Computed values

Formula & Symmetry & Functional & Electrons per atom (filled shells, O 2p) & Band centre from the valence band top (filled shells, O 2p) [eV] \\
\hline
CaLaTiO4 & Aem2, orthorhombic & r²SCAN+U & 5.0 & -4.98 \\